With r²SCAN, we obtain for MoSi2-type Ti2Zn (space group I4/mmm) a formation energy per atom of -0.18 eV per atom.

Calculations on Sr2OTe (space group P4/nmm) with HSEsol yield a formation energy per atom of -2.42 eV per atom.

Calculations on BeAl2SiN4 (space group Pmn21) with r²SCAN yield a formation energy per atom of -1.49 eV per atom.

With r²SCAN+rVV10, we obtain for Cs2TeS4 (space group C2/m) a formation energy per atom of -0.79 eV per atom.